formula, system, theory, remark, result
pair of neutral H and Au atoms in vacuum, "lowest electronic state found, relative to the separate atoms", scalar-relativistic r2SCAN, not checked against measurements, pair potential V(r) at r = 1.3 Å -2.600 eV
an isolated pair of neutral He and Be atoms, "lowest electronic state found, relative to the separate atoms", scalar-relativistic r2SCAN, not checked against measurements, pair potential V(r) at r = 0.05 Å 1801.6 eV; pair potential V(r) at r = 0.07 Å 1173.5 eV; pair potential V(r) at r = 0.1 Å 724.2 eV; pair potential V(r) at r = 0.125 Å 527.8 eV; pair potential V(r) at r = 0.15 Å 404.1 eV; pair potential V(r) at r = 0.2 Å 260.4 eV
an isolated pair of neutral Li and In atoms, "lowest electronic state found, relative to the separate atoms", scalar-relativistic ωB97M-V, not checked against measurements, pair potential V(r) at r = 0.8 Å 79.37 eV; pair potential V(r) at r = 0.9 Å 50.59 eV; pair potential V(r) at r = 1 Å 32.94 eV; pair potential V(r) at r = 1.1 Å 22.00 eV; pair potential V(r) at r = 1.2 Å 15.03 eV; pair potential V(r) at r = 1.3 Å 10.44 eV
an isolated pair of neutral K and Pd atoms, "lowest electronic state found, relative to the separate atoms", scalar-relativistic Hartree-Fock, not checked against measurements, pair potential V(r) at r = 2 Å 1.988 eV; pair potential V(r) at r = 2.2 Å 0.902 eV